Calculated properties

aluminum nitride (AlN), Co substituting for Al (Co<sub>Al</sub>), charge +1, 5 unpaired electrons
functional: r2SCAN
Co-N bond length (3 nearest N atoms): 1.90 Å
k<sub>stretch</sub>(Co–N) for the 3 nearest N atoms: 8.6 eV/Å²
separation between cobalt and its 4th closest neighboring nitrogen atom: 1.90 Å
bond-stretching force constant k between Co and its 4th closest N atom: 7.3 eV/Å²